Computed values

## orthorhombic IrRhV₂ (Cmmm, #65)
DFT (r2SCAN) results
absolute value of the spin moment μS at the V site (SOC included): 0.68 μB

## monoclinic SnVP₂O₈ (P2₁/m, #11)
r2SCAN+U results
absolute value of the spin moment μS at the V site (SOC included): 2.23 μB

## VCrIr6 (P-6m2)
DFT (r2SCAN) results
absolute value of the spin moment μS at the Cr site (SOC included): 1.93 μB

## monoclinic In₅Ti₂Hf₅ (C2/m, #12)
DFT (r2SCAN) results
absolute value of the spin moment μS at the Ti site (SOC included): 0.57 μB

## monoclinic Ce₄C₂IBr₄ (C2/m, #12)
r2SCAN+rVV10 results
absolute value of the spin moment μS at the Ce site (SOC included): 0.96 μB
total spin magnetic moment with spin-orbit coupling: 0.25 μB per formula unit

## cubic Fr₂LiCmBr₆ (Fm-3m, #225)
r2SCAN+rVV10 results
size of the spin moment μS per curium atom with spin-orbit interaction included: 6.56 μB
total spin magnetic moment with spin-orbit coupling: 6.84 μB per formula unit

## monoclinic VTe₂ (C2/m, #12)
r2SCAN+rVV10 results
absolute value of the spin moment μS at the V site (SOC included): 1.63 μB
total spin magnetic moment with spin-orbit coupling: 1.43 μB per formula unit

## orthorhombic Pt₅Mn₃ (Cmmm, #65)
DFT (r2SCAN) results
absolute value of the spin moment μS at the Mn site (SOC included): 4.02 μB
total spin magnetic moment with spin-orbit coupling: 4.23 μB per formula unit

## MgFeSb (P4/nmm)
DFT (r2SCAN) results
absolute value of the spin moment μS at the Fe site (SOC included): 2.95 μB

## monoclinic SnCoSc₄ (C2/c, #15)
DFT (r2SCAN) results
absolute value of the spin moment μS at the Sc site (SOC included): 0.13 μB
absolute value of the spin moment μS at the Co site (SOC included): 0.43 μB

## Li2OsBr6 (P-31m)
r2SCAN+rVV10 results
absolute value of the spin moment μS at the Os site (SOC included): 1.12 μB

## rhombohedral V₂TlKBr₈ (R-3, #148)
r2SCAN+U+rVV10 results
absolute value of the spin moment μS at the V site (SOC included): 1.75 μB